| crystal | case | theory | remark | initial-state C 1s binding energy shift due to the defect, for a single atom 3.0 Å from the defect centre [eV] | initial-state C 1s binding energy shift due to the defect, for a single atom 3.2 Å from the defect centre [eV] | initial-state C 1s binding energy shift due to the defect, for a single atom 3.3 Å from the defect centre [eV] | initial-state Si 2p binding energy shift due to the defect, for a single atom 3.4 Å from the defect centre [eV] |
|---|---|---|---|---|---|---|---|
| SiO₂ on 4H-SiC(0001) and (000-1) | interstitial C (charge -1; spin moment 1 μB; 2.2 Å into the 4H-SiC from the interface at the C face (000-1) of 4H-SiC; nearest its centre are C at 0.0 Å, C at 1.5 Å and C at 1.5 Å) in a stack | PBEsol on HSE06 geometries | atoms' shifts narrowly missed their lab check; one small model of the interface | -0.46 | -0.55 | -0.42 | -0.39 |